Calculated properties

compound; space group; case; theory; remark; quadrupole coupling eQVzz/h of ²⁷Al [MHz]; net spin on the atom (in its Voronoi cell) [electrons]
wurtzite AlN; P63mc; Ca_Al, charge 0, spin 1/2, about Cs symmetry, nucleus: Al with 4 N at 1.87 to 1.90 Å, 4.53 Å from the atom with the most spin, mean of 2 alike; PBEsol on HSE06 geometries; -; -2.40; 0.005
α-Al2O3; R-3c; Ge on Al's site next to Si on Al's site, charge -1, spin 1/2, about C3 symmetry, nucleus: Al with 6 O at 1.84 to 2.01 Å, 4.47 Å from the atom with the most spin, mean of 3 alike; r2SCAN on HSE06 geometries; this charge is never the stable one; 2.38; 0.002